Computed values

formula; case; theory; surface energy of the lowest termination of (001) at the Sb-rich limit [J/m²]; work function of the lowest termination of (001) at the Sb-rich limit [eV]
sudburyite (PdSb); face: (0 0 1), rich: Sb; r2SCAN+rVV10; 0.74; 4.79